- AlN in P63mc, cleavage through a sheet of interstitial He in the (10-10) plane, wurtzite structure, 1.62 He per nm² or 1 per 4 primitive cells of the plane, neutral cell, cut between atomic planes 1.79 Å apart, with Al and N outermost on both sides: PBEsol on rescaled r²SCAN geometries (remark: not checked against measurements; may depend on the slab's thickness) change in relaxed cleavage energy per helium atom (energy of segregation from the crystal to the cleaved surface, negative means embrittlement) -1.96 eV, relative change in relaxed work of separation with respect to the pure crystal -10.8 %, energy per unit cross-sectional area to cleave into two relaxed surfaces 4.18 J m-2